First-principles data

| compound | space group | functional | remark | highest zone-center phonon frequency [cm⁻¹] |
|---|---|---|---|---|
| orthorhombic Co2Si | Pnma | r2SCAN | without LO-TO splitting | 425 |